DFT results

the (11-1) alpha-gadolinium metaborate surface (B (out of BO) termination above half a layer of O, B, O (out of BO) and O) was studied in DFT-r2SCAN, where its specific surface energy equals 1.1 J m-2. cubic Rh2MnLu [Fm-3m] was studied in DFT-r2SCAN, where its ΔHf equals -0.7 eV atom⁻¹. The (100) surface of ErPt2Si2 [P4/nmm] (ending in ErPt2Si2 over ErPt2Si2) was studied in DFT-r2SCAN, where its direction-averaged surface stress (tensile positive) equals 2.9 N/m. A neutral C vacancy in Mo3Al2C [P4132] (C-rich) was studied in DFT-r2SCAN, where its energy of formation equals 0.8 eV. Interstitial F in 2H-WSe2 [P63/mmc] (in the growth that favours it most) was studied in r2SCAN+rVV10 with HSE06 band edges, where its formation energy (EF = Eg/2) equals 1.59 eV. Within r2SCAN with HSE06 band edges, a N antisite on the Al site in triclinic Al11O15N [P1] (Wyck. 1a, frac. coords. 0.52 0.24 0.86) (remark: further charges may be stable) is found to have an unpaired electron number in the q = -4 state of 0.00. Sn on the Sb site in monoclinic BaSb2Se4 [P21/c] (at (0.4, 0.03, 0.59), Wyckoff 4e, for the growth condition that minimizes the defect's E_f) was studied in r2SCAN+rVV10 with HSE06 band edges (remark: further charges may be stable), where its formation energy (EF = Eg/2) equals 0.00 eV. the (100) tetragonal CdTl2GeTe4 surface [I-42m] (2 Te termination above Tl2CdGe) was studied in r2SCAN+rVV10, where its direction-averaged surface stress (tensile positive) equals 0.3 N/m.